r²SCAN gives RuSi (Pm$\bar{3}$m) (under [221] uniaxial tensile stress) (remark: past the first instability in r2SCAN) a minimum eigenvalue of the acoustic tensor at 7.5% tensile strain of 61.2 GPa, a minimum eigenvalue of the acoustic tensor at 10% tensile strain of 48.7 GPa and a minimum eigenvalue of the acoustic tensor at 15% tensile strain of 22.1 GPa.
r²SCAN predicts that AlAs (F-43m) (under a constant hydrostatic tension of 2 GPa, in tension along [111], other stresses relaxed, stress and strain counted from the hydrostatic state) has a minimum eigenvalue of the acoustic tensor at 15% tensile strain of 8.2 GPa.
r²SCAN predicts that ScN (Fm-3m) (in tension along [100], other stresses relaxed) has a minimum eigenvalue of the acoustic tensor at 2.5% tensile strain of 131.9 GPa.
r²SCAN predicts that CoSi$_2$ (Fm$\bar{3}$m) (cubic fluorite, shear plane (110), shear direction [1$\bar{1}$0], all other σ$_{ij}$ = 0) has a stiffness of the softest long-wavelength acoustic mode at a shear strain of 14% of 26.5 GPa and a stiffness of the softest long-wavelength acoustic mode at a shear strain of 17.5% of 10.9 GPa.